Simulation summary

## tetragonal YPO₄, temperature: 600
Boltzmann equation in PET-MAD, on a structure that the potential relaxed and DFT didn't results
mean lattice thermal conductivity at 600 K by the Boltzmann equation in a learned potential: 7.88 W/(m K)
lattice thermal conductivity in its best direction at 600 K by the Boltzmann equation in a learned potential: 11.59 W/(m K)
lattice thermal conductivity in its worst direction at 600 K by the Boltzmann equation in a learned potential: 6.02 W/(m K)
ratio of the best direction's lattice thermal conductivity to the worst's at 600 K by the Boltzmann equation in a learned potential: 1.92
mean lattice thermal conductivity with one isotope of each element at 600 K by the Boltzmann equation in a learned potential: 7.89 W/(m K)
mean width of the phonons, as a share of their frequency, at 600 K by the Boltzmann equation in a learned potential: 2.2 %